First-principles data

r²SCAN+D3(BJ)-ATM predicts that S substituting for O (site 3 of 3) in La3BiO3 (C2/m) (16.7% S) has a theoretical largest gap near E$_{F}$ of 0.534 eV and a theoretical gap between the highest occupied and lowest unoccupied levels of 0.534 eV.
HSE gives the (110) surface of Ru3RhAl4 (P4/mmm) (6.3 Å film) (remark: doubtful: it includes the strain energy of another functional's geometry) a surface energy σ of 2.40 J/m^2.